orthorhombic O$_{9}$P$_{2}$V$_{2}$Zn (Pnma, No. 62) / r²SCAN+U / average Bader volume of Zn: 10.5 Å3 / average Bader volume of V: 8.1 Å3 / average Bader volume of P: 2.8 Å3 / average Bader volume of O: 14.1 Å3
AgGa5Te8 (C2) / r²SCAN+rVV10 / average Bader volume of Ag: 24.3 Å3 / average Bader volume of Ga: 18.3 Å3 / average Bader volume of Te: 39.2 Å3
monoclinic Br$_{4}$CaMn (C2/m, No. 12) / r²SCAN+U+rVV10 / average Bader volume of Ca: 13.4 Å3 / average Bader volume of Mn: 12.6 Å3 / average Bader volume of Br: 37.5 Å3
tetragonal ClOSm (P4/nmm, No. 129) / r²SCAN / average Bader volume of Sm: 15.9 Å3 / average Bader volume of O: 12.3 Å3 / average Bader volume of Cl: 25.3 Å3
orthorhombic Ba$_{2}$Mg$_{3}$Zn$_{4}$ (Cmce, No. 64) / r²SCAN / average Bader volume of Ba: 29.7 Å3 / average Bader volume of Mg: 13.0 Å3 / average Bader volume of Zn: 33.3 Å3
tetragonal FeGa$_{5}$U (P4/mmm, No. 123) / r²SCAN / average Bader volume of U: 20.6 Å3 / average Bader volume of Fe: 13.6 Å3 / average Bader volume of Ga: 17.8 Å3
K3YU2Se6 (C2/m) / r²SCAN+rVV10 / average Bader volume of K: 21.4 Å3 / average Bader volume of Y: 15.6 Å3 / average Bader volume of U: 22.9 Å3 / average Bader volume of Se: 38.8 Å3
tetragonal CeCsO$_{7}$Ta$_{2}$ (P4/mmm, No. 123) / r²SCAN+U / average Bader volume of Cs: 34.4 Å3 / average Bader volume of Ce: 16.8 Å3 / average Bader volume of Ta: 9.4 Å3 / average Bader volume of O: 14.6 Å3
orthorhombic InLa$_{2}$Rh (Cmcm, No. 63) / r²SCAN / average Bader volume of La: 25.4 Å3 / average Bader volume of Rh: 29.9 Å3 / average Bader volume of In: 34.9 Å3
rhombohedral AgAl$_{2}$Zn (R3m, No. 160) / r²SCAN / average Bader volume of Ag: 18.4 Å3 / average Bader volume of Zn: 16.0 Å3 / average Bader volume of Al: 14.5 Å3
tetragonal Ga$_{2}$MnRh (P4/mmm, No. 123) / r²SCAN / average Bader volume of Mn: 11.4 Å3 / average Bader volume of Rh: 17.7 Å3 / average Bader volume of Ga: 13.3 Å3
tetragonal IrNb$_{2}$Rh (P4/mmm, No. 123) / r²SCAN / average Bader volume of Nb: 13.1 Å3 / average Bader volume of Rh: 17.0 Å3 / average Bader volume of Ir: 19.7 Å3
rhombohedral Pd$_{3}$S$_{2}$ (R32, No. 155) / r²SCAN / average Bader volume of Pd: 16.7 Å3 / average Bader volume of S: 17.8 Å3
Na2Au2Zn (Immm) / r²SCAN / average Bader volume of Na: 9.9 Å3 / average Bader volume of Au: 33.0 Å3 / average Bader volume of Zn: 21.6 Å3
monoclinic Ga$_{3}$N$_{3}$Sc$_{2}$V$_{4}$ (C2/c, No. 15) / r²SCAN / average Bader volume of Sc: 10.4 Å3 / average Bader volume of V: 9.9 Å3 / average Bader volume of Ga: 19.8 Å3 / average Bader volume of N: 10.9 Å3
tetragonal Ta$_{2}$W$_{3}$ (P4/mmm, No. 123) / r²SCAN / average Bader volume of Ta: 14.6 Å3 / average Bader volume of W: 17.9 Å3
monoclinic As$_{2}$MnO$_{8}$Sr (C2/m, No. 12) / r²SCAN+U / average Bader volume of Sr: 17.8 Å3 / average Bader volume of Mn: 6.5 Å3 / average Bader volume of As: 7.8 Å3 / average Bader volume of O: 14.6 Å3
triclinic Nb$_{2}$NiO$_{6}$ (P-1, No. 2) / r²SCAN+U / average Bader volume of Ni: 8.8 Å3 / average Bader volume of Nb: 10.1 Å3 / average Bader volume of O: 13.8 Å3
orthorhombic B$_{4}$UW (Cmmm, No. 65) / r²SCAN / average Bader volume of U: 17.1 Å3 / average Bader volume of W: 13.2 Å3 / average Bader volume of B: 8.3 Å3
cubic Ba$_{3}$In$_{2}$O$_{11}$Zn$_{5}$ (F-43m, No. 216) / r²SCAN / average Bader volume of Ba: 23.8 Å3 / average Bader volume of Zn: 10.3 Å3 / average Bader volume of In: 11.6 Å3 / average Bader volume of O: 13.8 Å3
monoclinic IrNaO$_{6}$Sr$_{2}$ (P2$_{1}$/c, No. 14) / r²SCAN / average Bader volume of Na: 7.2 Å3 / average Bader volume of Sr: 16.5 Å3 / average Bader volume of Ir: 9.9 Å3 / average Bader volume of O: 14.0 Å3
triclinic C$_{21}$H$_{17}$ClFN$_{3}$O$_{2}$ (P1, No. 1) / r²SCAN+rVV10 / average Bader volume of C: 9.7 Å3 / average Bader volume of H: 6.3 Å3 / average Bader volume of O: 18.8 Å3 / average Bader volume of N: 12.1 Å3 / average Bader volume of Cl: 31.3 Å3 / average Bader volume of F: 16.0 Å3
monoclinic Cl$_{4}$Mn (P2/c, No. 13) / r²SCAN+U+rVV10 / average Bader volume of Mn: 8.4 Å3 / average Bader volume of Cl: 26.5 Å3
trigonal B$_{2}$F$_{8}$InMn (P-3m1, No. 164) / r²SCAN+U / average Bader volume of Mn: 12.7 Å3 / average Bader volume of In: 36.6 Å3 / average Bader volume of B: 1.0 Å3 / average Bader volume of F: 15.5 Å3